Simulation summary

compound & system & functional & remark & stable charge with the Fermi level at the VBM of amorphous InGaZn4O7 [e] & stable charge with the Fermi level at the CBM of amorphous InGaZn4O7 [e] \\
\hline
N on O's site near the interface of amorphous HfO2 on amorphous InGaZn4O7 & 2.8 Å into the amorphous HfO2 from interface 2, at a site bonded to 3 Hf + 1 Zn & HSE06 & one site in one model; shallow levels aren't counted; includes a wider rearrangement of the stack; a more oxidized form may be more stable & 5 & -1 \\